Calculated properties

DFT (r2SCAN) gives Y₂BiSbTe₆ [Pm] an average distance from the Te site to its first coordination shell of 3.146 Å.

DFT (r2SCAN) gives Pb₂SnZnTe₄ [Pm] an average distance from the Te site to its first coordination shell of 2.912 Å.

DFT (PBEsol) gives Ac₄N₂Te₃ [C2/m] an average distance from the Te site to its first coordination shell of 3.473 Å.

DFT (r2SCAN) gives LaAuTe₂ [C2/m] an average distance from the Te site to its first coordination shell of 2.605 Å.

DFT (r2SCAN) predicts that CsHTe [P21/m] has an average distance from the Te site to its first coordination shell of 1.667 Å.